RPBE predicts that interstitial O in a bcc W Σ27 (1 -4 1)/(-11 -4 5) asymmetric GB with 35.4° misorientation (site ranked 80 of 88 from the most stable by a learned potential, 0.78 solute atoms per nm²) (remark: not checked against measurements; it moved off that site as it relaxed) has a segregation energy E_seg, referenced to the lowest-energy site in bulk W (negative means segregation is favorable) of -0.88 eV.